Simulation summary

formula & system & theory & remark & frequency of the lowest of three localized Ar vibrations with the host held fixed [1/cm] & partial-Hessian vibrational frequency (only the Ar atom displaced, middle of three modes) [1/cm] & highest of the three local vibrational mode (LVM) frequencies of Ar in the frozen host [1/cm] \\
\hline
an extra Ar atom in amorphous TiSi & in one cell, at the highest saddle of the easiest endless path, with nearby atoms Ti 2.28, Ti 2.30, Ti 2.79 Å away & r²SCAN & a learned potential made the glass; no mode is imaginary here, as the unstable one also moves the host & 162 & 286 & 323 \\